When GaP (space group F-43m) doped with 3.9×10²⁰ cm⁻³ Te occupying 1.56% of the P sublattice (without spin-orbit coupling, periodic arrangement of neutral dopant atoms, undoped bulk r2SCAN cell dimensions) is calculated with DFT-r2SCAN (remark: not checked against measurements), the energy separation of the L valley from the lowest conduction band minimum in the undoped crystal is 0.184 eV, the dopant-induced change in the L-valley offset from the conduction band edge is 0.016 eV, the energy separation of the Γ valley from the lowest conduction band minimum in the undoped crystal is 0.486 eV and the change with doping in the energy of the zone-centre valley relative to the conduction band edge is 0.013 eV.

We ran LAK on r2SCAN geometries on GaSb:Ge (F-43m, [Ge] = 1.1×10²¹ cm⁻³, 6.25% of the Sb sublattice) (neutral dopants in a periodic supercell, lattice constants fixed at the undoped r2SCAN+rVV10 values, without SOC) (remark: not checked against measurements) and found that its energy separation of the L valley from the lowest conduction band minimum in the undoped crystal is 0.132 eV, its dopant-induced change in the L-valley offset from the conduction band edge is 0.027 eV, its energy above the CBM of the electron valley 0.81 of the way from the zone center to X, without doping is 0.467 eV and its doping-induced shift of the conduction band valley at 0.81 of the way from Γ to X relative to the band edge is 0.042 eV.

We ran HSE06 on r2SCAN geometries on GaAs (space group F-43m) doped with 6.9×10²⁰ cm⁻³ Sn occupying 3.12% of the As sublattice (without spin-orbit coupling, periodic arrangement of neutral dopant atoms, undoped bulk r2SCAN cell dimensions) (remark: not checked against measurements) and found that its energy separation of the L valley from the lowest conduction band minimum in the undoped crystal is 0.411 eV and its dopant-induced change in the L-valley offset from the conduction band edge is -0.017 eV.

When SiGe (F-43m) with S on 6.25% of the Ge sites (1.5×10²¹ cm⁻³) (ordered alloy, periodic array of neutral dopants, at the undoped r2SCAN lattice, no spin-orbit coupling) is calculated with TASK on r2SCAN geometries (remark: not checked against measurements; its carriers are neither clearly free nor bound), the energy separation of the L valley from the lowest conduction band minimum in the undoped crystal is 0.541 eV.